Calculated properties

hydroxylated monoclinic ZrO₂ (1̄11) facet with 4.5 μ-OH groups per nm², surface Zr atom (bonded to 6 O, and to O of the adsorbate; 1.5 Å below the adsorbate-free surface's top heavy atom; one of 2 alike) beside intact adsorbed Hf(OMe)4, coverage 0.75 per nm²; r2SCAN+rVV10 (remark: a bond of the surface opens); min. Zr-O bond distance: 2.07 Å; length of the longest zirconium–oxygen bond: 2.33 Å; length of the Zr-O bond to the adsorbed species: 2.27 Å
hydroxylated monoclinic HfO2(-111), with 2.3 terminal OH and 2.3 bridging OH per nm², Zr atom (in H2O2Zr; bonded to 2 O, and to 2 O of the surface) of the adsorbed product of the step O-H* + O-Zr(OH)3* → (O)2Zr(OH)2* + H2O (earlier: ZrCl4 binds at O-H and loses Cl as HCl, then H2O replaces the grafted group's Cl with OH, releasing HCl (three times)), coverage 0.76 per nm²; r2SCAN+rVV10 (remark: the product may have lower forms); min. Zr-O bond distance: 1.95 Å; length of the longest zirconium–oxygen bond: 2.08 Å; shortest Zr–O bond length to the surface: 1.89 Å; maximum bond length r_max(Zr–O_surf): 1.95 Å; perpendicular height above the outermost heavy atom of the adsorbate-free substrate: 0.8 Å